Relaxed structures from a DFT study of CHOH adsorbed on Mo(110) precovered with 2.3 acac per nm²

They can include metastable forms and reference structures, such as a clean host or a free molecule. Learned potentials proposed many of the starting structures, and made any amorphous part.

A slab (C21H30Mo100O9), relaxed in rev-vdW-DF2 with the first 50 atoms held:
160
Lattice="13.6343 0 0 -4.5448 12.8545 0 0 0 25" pbc="T T F"
Mo 0 0 6
Mo 2.727 0 6
Mo 5.454 0 6
Mo 8.181 0 6
Mo 10.907 0 6
Mo -0.909 2.571 6
Mo 1.818 2.571 6
Mo 4.545 2.571 6
Mo 7.272 2.571 6
Mo 9.998 2.571 6
Mo -1.818 5.142 6
Mo 0.909 5.142 6
Mo 3.636 5.142 6
Mo 6.363 5.142 6
Mo 9.089 5.142 6
Mo -2.727 7.713 6
Mo 0 7.713 6
Mo 2.727 7.713 6
Mo 5.454 7.713 6
Mo 8.181 7.713 6
Mo -3.636 10.284 6
Mo -0.909 10.284 6
Mo 1.818 10.284 6
Mo 4.545 10.284 6
Mo 7.272 10.284 6
Mo 0.909 1.286 8.226
Mo 3.636 1.286 8.226
Mo 6.363 1.286 8.226
Mo 9.089 1.286 8.226
Mo 11.816 1.286 8.226
Mo 0 3.856 8.226
Mo 2.727 3.856 8.226
Mo 5.454 3.856 8.226
Mo 8.181 3.856 8.226
Mo 10.907 3.856 8.226
Mo -0.909 6.427 8.226
Mo 1.818 6.427 8.226
Mo 4.545 6.427 8.226
Mo 7.272 6.427 8.226
Mo 9.999 6.427 8.226
Mo -1.818 8.998 8.226
Mo 0.909 8.998 8.226
Mo 3.636 8.998 8.226
Mo 6.363 8.998 8.226
Mo 9.089 8.998 8.226
Mo -2.727 11.569 8.226
Mo 0 11.569 8.226
Mo 2.727 11.569 8.226
Mo 5.454 11.569 8.226
Mo 8.181 11.569 8.226
Mo 0.029 0.001 10.444
Mo 5.481 0.031 10.426
Mo 8.198 0.003 10.422
Mo 9.079 5.133 10.441
Mo 11.811 5.144 10.415
Mo 0.918 5.155 10.434
Mo 6.378 5.161 10.41
Mo 5.458 7.691 10.415
Mo 10.896 7.704 10.446
Mo -3.595 10.309 10.437
Mo 6.355 12.851 10.439
Mo 2.762 0.011 10.454
Mo 10.007 2.546 10.473
Mo 1.808 2.556 10.461
Mo 4.52 2.589 10.496
Mo 7.277 2.575 10.458
Mo 12.717 2.558 10.482
Mo 3.631 5.124 10.496
Mo -0.039 7.723 10.464
Mo 2.721 7.719 10.466
Mo 8.164 7.725 10.492
Mo -0.911 10.312 10.472
Mo 1.787 10.299 10.467
Mo 4.529 10.299 10.457
Mo 7.266 10.276 10.476
Mo 6.418 1.295 12.544
Mo 3.627 8.964 12.54
Mo 0.88 1.172 12.627
Mo 11.85 1.21 12.645
Mo -0.048 3.81 12.623
Mo 8.121 3.925 12.571
Mo -0.895 6.38 12.585
Mo 1.766 6.395 12.617
Mo 4.522 6.373 12.645
Mo 10.029 6.396 12.612
Mo 8.12 11.489 12.609
Mo -2.737 11.587 12.649
Mo 2.696 11.583 12.642
Mo 9.085 1.284 12.655
Mo 3.685 1.385 12.655
Mo 2.624 3.834 12.69
Mo 5.564 3.905 12.681
Mo 10.857 3.904 12.664
Mo 7.337 6.46 12.674
Mo 6.177 8.93 12.662
Mo 0.846 8.953 12.657
Mo 9.103 9.011 12.654
Mo 5.412 11.525 12.657
Mo 0.027 11.671 12.684
Mo -1.921 8.973 12.767
O 2.359 9.901 14.043
O 10.515 1.871 14.15
C -2.098 7.333 14.145
O -0.378 1.441 14.289
O 3.575 2.82 14.297
O 2.388 5.32 14.301
O 7.075 7.915 14.272
O 5.775 10.332 14.328
O -2.263 10.463 14.371
C 0.129 10.401 14.479
C 1.502 10.957 14.545
C 8.207 10.111 14.554
C 6.992 10.977 14.598
C -1.094 11.196 14.649
C -0.24 2.798 14.666
C 10.773 3.139 14.713
C 4.755 3.483 14.696
C 12.157 3.571 14.742
C 3.635 5.882 14.662
H 10.607 7.084 14.709
C 8.235 8.623 14.667
C 4.745 4.94 14.764
H 0.074 9.307 14.772
O -1.021 6.682 14.9
H -0.237 7.282 14.9
H 9.03 10.535 15.144
H -1.357 4.509 15.291
H 5.597 5.338 15.325
H 5.775 1.706 15.379
H 8.767 3.437 15.432
H 2.765 7.678 15.494
H 1.677 2.477 15.619
H 3.135 11.845 15.649
C 5.529 2.719 15.741
H 6.037 12.602 15.655
H -2.255 12.693 15.657
C 0.721 2.98 15.819
C 9.806 3.54 15.789
C 3.522 6.924 15.754
C 2.084 11.555 15.806
C 6.895 11.923 15.774
C -1.311 12.145 15.804
H 4.038 0.032 15.884
H 8.924 6.969 15.875
H 4.483 7.442 15.89
C 8.813 8.064 15.942
H 7.803 12.537 15.856
H 6.471 3.229 15.985
H 0.933 4.046 15.979
H 9.97 4.586 16.083
H 1.526 12.448 16.113
H 9.789 8.515 16.169
H 2.043 10.816 16.628
H 0.279 2.562 16.742
H 4.927 2.624 16.666
H 9.933 2.899 16.683
H 3.238 6.45 16.712
H 6.762 11.345 16.707
H 8.126 8.278 16.781
H -1.374 11.585 16.756

A slab (C21H30Mo100O9), relaxed in rev-vdW-DF2 with the first 50 atoms held:
160
Lattice="13.6343 0 0 -4.5448 12.8545 0 0 0 25" pbc="T T F"
Mo 0 0 6
Mo 2.727 0 6
Mo 5.454 0 6
Mo 8.181 0 6
Mo 10.907 0 6
Mo -0.909 2.571 6
Mo 1.818 2.571 6
Mo 4.545 2.571 6
Mo 7.272 2.571 6
Mo 9.998 2.571 6
Mo -1.818 5.142 6
Mo 0.909 5.142 6
Mo 3.636 5.142 6
Mo 6.363 5.142 6
Mo 9.089 5.142 6
Mo -2.727 7.713 6
Mo 0 7.713 6
Mo 2.727 7.713 6
Mo 5.454 7.713 6
Mo 8.181 7.713 6
Mo -3.636 10.284 6
Mo -0.909 10.284 6
Mo 1.818 10.284 6
Mo 4.545 10.284 6
Mo 7.272 10.284 6
Mo 0.909 1.286 8.226
Mo 3.636 1.286 8.226
Mo 6.363 1.286 8.226
Mo 9.089 1.286 8.226
Mo 11.816 1.286 8.226
Mo 0 3.856 8.226
Mo 2.727 3.856 8.226
Mo 5.454 3.856 8.226
Mo 8.181 3.856 8.226
Mo 10.907 3.856 8.226
Mo -0.909 6.427 8.226
Mo 1.818 6.427 8.226
Mo 4.545 6.427 8.226
Mo 7.272 6.427 8.226
Mo 9.999 6.427 8.226
Mo -1.818 8.998 8.226
Mo 0.909 8.998 8.226
Mo 3.636 8.998 8.226
Mo 6.363 8.998 8.226
Mo 9.089 8.998 8.226
Mo -2.727 11.569 8.226
Mo 0 11.569 8.226
Mo 2.727 11.569 8.226
Mo 5.454 11.569 8.226
Mo 8.181 11.569 8.226
Mo 4.535 2.557 10.43
Mo 10.002 2.558 10.433
Mo 3.626 5.141 10.412
Mo 9.081 5.13 10.43
Mo 11.818 5.107 10.432
Mo 0.899 5.153 10.448
Mo 2.725 7.726 10.43
Mo 8.183 7.728 10.45
Mo -0.893 10.276 10.416
Mo 1.801 10.263 10.404
Mo 7.262 10.286 10.415
Mo 6.34 12.83 10.429
Mo 5.475 0.001 10.488
Mo 8.158 0.018 10.491
Mo 13.621 0.028 10.495
Mo 12.728 2.549 10.455
Mo 1.801 2.593 10.458
Mo 7.28 2.587 10.462
Mo 6.365 5.159 10.483
Mo -2.717 7.716 10.497
Mo -0.022 7.721 10.505
Mo 5.482 7.714 10.467
Mo 4.543 10.279 10.457
Mo 9.961 10.296 10.476
Mo -1.822 12.845 10.457
Mo 5.483 11.497 12.549
Mo 3.664 1.341 12.59
Mo 11.691 1.284 12.646
Mo 2.775 3.829 12.599
Mo 5.459 3.908 12.634
Mo 8.261 3.914 12.609
Mo 10.853 3.862 12.55
Mo 1.851 6.403 12.581
Mo 10.034 6.487 12.634
Mo 3.548 9.025 12.554
Mo 9.084 9.076 12.649
Mo -2.67 11.604 12.575
Mo 9.059 1.229 12.662
Mo 1.007 1.329 12.696
Mo 6.363 1.385 12.683
Mo -0.055 3.869 12.739
Mo -0.959 6.334 12.746
Mo 7.345 6.407 12.659
Mo 4.475 6.458 12.666
Mo 0.884 8.925 12.678
Mo 6.346 8.987 12.666
Mo -1.832 9.154 12.664
Mo 2.719 11.441 12.671
Mo 0.031 11.58 12.655
Mo 8.117 11.584 12.725
C 1.392 4.8 14.053
O 6.215 7.42 14.134
O -3.489 12.647 14.191
O 7.648 0.806 14.265
O 4.897 1.06 14.261
O 0.124 2.338 14.343
O 7.531 4.976 14.278
O -0.587 8.574 14.252
O 10.34 8.997 14.303
H 1.396 5.809 14.566
C -2.293 6.811 14.641
C 10.119 7.645 14.622
C 12.502 1.775 14.672
C 6.302 4.403 14.682
C 5.112 6.763 14.726
C -0.885 7.276 14.731
C 1.514 11.839 14.749
C 8.914 12.167 14.717
C 2.888 12.327 14.682
C 0.246 12.565 14.674
C 12.403 0.328 14.758
C 5.166 5.313 14.761
O 2.191 3.92 14.879
H 1.612 3.125 15.037
H 11.531 0.005 15.334
H 4.315 4.89 15.304
H 11.208 5.915 15.259
H 1.437 10.907 15.32
H 11.666 3.647 15.351
H 4.174 8.566 15.43
H 4.906 12.009 15.385
H 2.876 0.014 15.626
H 7.256 2.7 15.613
H 8.246 8.053 15.62
C 11.747 2.599 15.69
C 3.868 11.887 15.74
H 10.732 2.207 15.843
C 6.464 3.431 15.827
C 9.164 7.47 15.782
C 4.42 7.554 15.796
H 9.846 10.55 15.801
C -0.706 12.384 15.833
H 8.879 6.414 15.89
H 0.925 7.235 15.907
H 5.53 2.874 15.993
C -0.139 6.965 16.003
H 3.721 10.83 15.997
H -0.894 11.314 16.01
C 9.098 11.335 15.963
H 3.487 7.057 16.094
H 8.147 10.854 16.238
H -0.214 5.899 16.262
H 12.283 2.593 16.66
H 5.068 7.651 16.689
H 9.64 7.813 16.72
H 3.74 12.496 16.655
H 6.721 3.98 16.752
H -0.56 7.559 16.835
H -4.216 11.977 16.805
H -0.272 12.821 16.753

A slab (C21H30Mo100O9), relaxed in rev-vdW-DF2 with the first 50 atoms held:
160
Lattice="13.6343 0 0 -4.5448 12.8545 0 0 0 25" pbc="T T F"
Mo 0 0 6
Mo 2.727 0 6
Mo 5.454 0 6
Mo 8.181 0 6
Mo 10.907 0 6
Mo -0.909 2.571 6
Mo 1.818 2.571 6
Mo 4.545 2.571 6
Mo 7.272 2.571 6
Mo 9.998 2.571 6
Mo -1.818 5.142 6
Mo 0.909 5.142 6
Mo 3.636 5.142 6
Mo 6.363 5.142 6
Mo 9.089 5.142 6
Mo -2.727 7.713 6
Mo 0 7.713 6
Mo 2.727 7.713 6
Mo 5.454 7.713 6
Mo 8.181 7.713 6
Mo -3.636 10.284 6
Mo -0.909 10.284 6
Mo 1.818 10.284 6
Mo 4.545 10.284 6
Mo 7.272 10.284 6
Mo 0.909 1.286 8.226
Mo 3.636 1.286 8.226
Mo 6.363 1.286 8.226
Mo 9.089 1.286 8.226
Mo 11.816 1.286 8.226
Mo 0 3.856 8.226
Mo 2.727 3.856 8.226
Mo 5.454 3.856 8.226
Mo 8.181 3.856 8.226
Mo 10.907 3.856 8.226
Mo -0.909 6.427 8.226
Mo 1.818 6.427 8.226
Mo 4.545 6.427 8.226
Mo 7.272 6.427 8.226
Mo 9.999 6.427 8.226
Mo -1.818 8.998 8.226
Mo 0.909 8.998 8.226
Mo 3.636 8.998 8.226
Mo 6.363 8.998 8.226
Mo 9.089 8.998 8.226
Mo -2.727 11.569 8.226
Mo 0 11.569 8.226
Mo 2.727 11.569 8.226
Mo 5.454 11.569 8.226
Mo 8.181 11.569 8.226
Mo 0.026 0.003 10.447
Mo 5.48 0.031 10.427
Mo 8.198 0.002 10.423
Mo -1.82 5.148 10.407
Mo 9.077 5.133 10.439
Mo 0.918 5.156 10.434
Mo 6.378 5.16 10.412
Mo 5.459 7.69 10.415
Mo 10.897 7.705 10.445
Mo -3.596 10.31 10.436
Mo 6.353 12.85 10.438
Mo 2.762 0.011 10.454
Mo 10.008 2.548 10.477
Mo 1.807 2.557 10.462
Mo 4.52 2.589 10.497
Mo 7.277 2.573 10.46
Mo 12.718 2.56 10.482
Mo 3.632 5.124 10.495
Mo -0.038 7.725 10.463
Mo 2.721 7.717 10.466
Mo 8.165 7.724 10.49
Mo -0.912 10.313 10.472
Mo 1.787 10.298 10.467
Mo 4.528 10.296 10.458
Mo 7.265 10.276 10.476
Mo 6.417 1.293 12.545
Mo 3.625 8.961 12.54
Mo 0.878 1.173 12.624
Mo -0.057 3.809 12.631
Mo 8.134 3.919 12.58
Mo 10.859 3.91 12.645
Mo -0.894 6.381 12.582
Mo 1.765 6.392 12.616
Mo 4.52 6.37 12.643
Mo 10.028 6.4 12.607
Mo 8.115 11.489 12.612
Mo -2.738 11.589 12.649
Mo 2.692 11.58 12.64
Mo 11.825 1.198 12.654
Mo 9.091 1.284 12.656
Mo 3.683 1.385 12.653
Mo 2.622 3.831 12.69
Mo 5.567 3.903 12.681
Mo 7.342 6.455 12.671
Mo 6.177 8.925 12.659
Mo 0.846 8.954 12.655
Mo 9.104 9.011 12.652
Mo 5.411 11.52 12.657
Mo 0.024 11.669 12.684
Mo -1.918 8.974 12.767
O 2.356 9.902 14.043
C -2.099 7.328 14.142
O 10.502 1.75 14.219
O -0.385 1.443 14.277
O 3.561 2.816 14.301
O 2.38 5.316 14.302
O 7.079 7.908 14.266
O 5.773 10.322 14.326
O -2.267 10.461 14.372
C 0.125 10.4 14.48
C 1.497 10.957 14.545
C 8.206 10.105 14.552
C 6.988 10.967 14.601
C -1.099 11.195 14.649
C -0.277 2.802 14.662
C 10.723 3.065 14.681
C 4.744 3.477 14.693
C 12.096 3.539 14.731
C 3.627 5.877 14.66
H 10.608 7.086 14.71
C 8.237 8.618 14.665
C 4.737 4.934 14.761
H 0.07 9.306 14.772
O -1.021 6.664 14.89
H -0.243 7.269 14.913
H 9.027 10.532 15.143
H -1.449 4.482 15.278
H 5.589 5.331 15.324
H 5.764 1.702 15.382
H 8.709 3.35 15.396
H 2.76 7.676 15.488
H 1.64 2.52 15.625
H 3.129 11.851 15.648
C 5.516 2.715 15.742
C 9.747 3.495 15.744
C 3.517 6.921 15.75
H 6.031 12.582 15.674
H -2.258 12.697 15.655
C 0.672 3.001 15.821
C 2.08 11.557 15.806
C 6.889 11.903 15.784
C -1.316 12.145 15.803
H 4.035 0.029 15.885
H 8.927 6.964 15.872
H 4.478 7.44 15.885
C 8.815 8.059 15.94
H 7.795 12.519 15.871
H 6.456 3.227 15.989
H 0.859 4.072 15.985
H 9.882 4.556 15.993
H 1.519 12.447 16.113
H 9.79 8.511 16.169
H 2.042 10.818 16.628
H 0.233 2.571 16.741
H 4.911 2.621 16.664
H 9.891 2.894 16.662
H 3.232 6.449 16.709
H 6.761 11.314 16.712
H 8.126 8.271 16.778
H -1.383 11.585 16.755

A slab (C21H30Mo100O9), relaxed in rev-vdW-DF2 with the first 50 atoms held:
160
Lattice="13.6343 0 0 -4.5448 12.8545 0 0 0 25" pbc="T T F"
Mo 0 0 6
Mo 2.727 0 6
Mo 5.454 0 6
Mo 8.181 0 6
Mo 10.907 0 6
Mo -0.909 2.571 6
Mo 1.818 2.571 6
Mo 4.545 2.571 6
Mo 7.272 2.571 6
Mo 9.998 2.571 6
Mo -1.818 5.142 6
Mo 0.909 5.142 6
Mo 3.636 5.142 6
Mo 6.363 5.142 6
Mo 9.089 5.142 6
Mo -2.727 7.713 6
Mo 0 7.713 6
Mo 2.727 7.713 6
Mo 5.454 7.713 6
Mo 8.181 7.713 6
Mo -3.636 10.284 6
Mo -0.909 10.284 6
Mo 1.818 10.284 6
Mo 4.545 10.284 6
Mo 7.272 10.284 6
Mo 0.909 1.286 8.226
Mo 3.636 1.286 8.226
Mo 6.363 1.286 8.226
Mo 9.089 1.286 8.226
Mo 11.816 1.286 8.226
Mo 0 3.856 8.226
Mo 2.727 3.856 8.226
Mo 5.454 3.856 8.226
Mo 8.181 3.856 8.226
Mo 10.907 3.856 8.226
Mo -0.909 6.427 8.226
Mo 1.818 6.427 8.226
Mo 4.545 6.427 8.226
Mo 7.272 6.427 8.226
Mo 9.999 6.427 8.226
Mo -1.818 8.998 8.226
Mo 0.909 8.998 8.226
Mo 3.636 8.998 8.226
Mo 6.363 8.998 8.226
Mo 9.089 8.998 8.226
Mo -2.727 11.569 8.226
Mo 0 11.569 8.226
Mo 2.727 11.569 8.226
Mo 5.454 11.569 8.226
Mo 8.181 11.569 8.226
Mo 0.024 -0.001 10.449
Mo 5.486 0.03 10.429
Mo 8.196 0 10.419
Mo -1.809 5.147 10.409
Mo 9.07 5.136 10.433
Mo 6.374 5.163 10.415
Mo -0.012 7.725 10.435
Mo 5.458 7.691 10.415
Mo 10.895 7.712 10.439
Mo -3.596 10.314 10.441
Mo 6.351 12.851 10.435
Mo 2.77 0.004 10.451
Mo 10.006 2.547 10.471
Mo 1.797 2.555 10.469
Mo 4.517 2.589 10.5
Mo 7.277 2.576 10.464
Mo 12.713 2.556 10.462
Mo 0.919 5.146 10.451
Mo 3.627 5.124 10.5
Mo 2.724 7.708 10.477
Mo 8.162 7.726 10.489
Mo -0.907 10.309 10.475
Mo 1.796 10.296 10.47
Mo 4.533 10.292 10.46
Mo 7.269 10.278 10.481
Mo 0.934 1.192 12.566
Mo 6.418 1.292 12.552
Mo 9.102 1.283 12.642
Mo 8.139 3.922 12.591
Mo 10.834 3.928 12.602
Mo -0.885 6.404 12.571
Mo 10.046 6.435 12.612
Mo 3.635 8.946 12.551
Mo 9.092 9.027 12.64
Mo 8.121 11.522 12.623
Mo 2.697 11.574 12.641
Mo 11.805 1.221 12.673
Mo 3.697 1.383 12.656
Mo -0.082 3.817 12.688
Mo 2.61 3.828 12.711
Mo 5.565 3.903 12.677
Mo 1.722 6.382 12.66
Mo 4.516 6.365 12.655
Mo 7.334 6.462 12.664
Mo 0.858 8.938 12.662
Mo 6.187 8.93 12.664
Mo -1.857 8.962 12.682
Mo 5.419 11.537 12.654
Mo -2.724 11.576 12.671
Mo 0.019 11.655 12.681
O 2.36 9.913 14.038
O -0.378 1.846 14.104
C -2.07 7.178 14.161
O 10.486 1.732 14.268
O 3.543 2.805 14.321
O 2.409 5.309 14.314
O 7.103 7.926 14.271
O 5.801 10.353 14.325
H 10.452 7.026 14.428
O -2.268 10.375 14.36
C 0.122 10.376 14.474
C 1.485 10.954 14.546
C 8.225 10.119 14.575
C 7.022 10.991 14.607
C -1.123 11.136 14.643
C 10.582 3.084 14.665
C 4.741 3.453 14.691
C 3.659 5.869 14.67
C 8.252 8.64 14.672
H 0.076 9.28 14.746
C -0.421 3.101 14.758
C 11.885 3.672 14.843
C 4.761 4.912 14.759
H 8.476 3.315 15.127
H 9.054 10.538 15.16
H 5.62 5.294 15.32
H -0.551 7.203 15.34
H 5.757 1.671 15.378
H 11.862 4.625 15.381
O -1.525 7.191 15.459
H 2.794 7.655 15.522
H 1.536 2.871 15.634
C 9.466 3.499 15.592
H -2.311 12.617 15.65
C 5.503 2.682 15.742
H 3.1 11.876 15.651
H 6.085 12.63 15.669
H 9.536 4.565 15.846
C 3.552 6.899 15.773
H 8.981 6.966 15.828
C 2.058 11.557 15.809
C 6.922 11.928 15.791
C -1.358 12.084 15.796
C 0.537 3.237 15.909
H 4.514 7.415 15.91
C 8.879 8.059 15.915
H 7.845 12.519 15.895
H -0.568 12.841 15.872
H 6.437 3.192 16.012
H 9.868 8.496 16.111
H 1.478 12.433 16.123
H 0.635 4.295 16.192
H 9.504 2.903 16.524
H 2.038 10.813 16.626
H 4.883 2.577 16.653
H 3.271 6.417 16.728
H 6.769 11.343 16.717
H -1.409 11.524 16.748
H 0.169 2.671 16.784
H 8.226 8.265 16.783
